With r²SCAN+rVV10, we obtain for the reaction WCl4* → WCl3* + Cl* (further dissociation; following WCl5 → WCl4* + Cl*; the grafted W is bonded to four Rh of the surface) on Rh(111) clean surface (0.99 nm² supercell) (remark: not checked against measurements; other bonds change too; r2SCAN+rVV10's magnetism here may be an artefact) a reaction energy of -0.07 eV.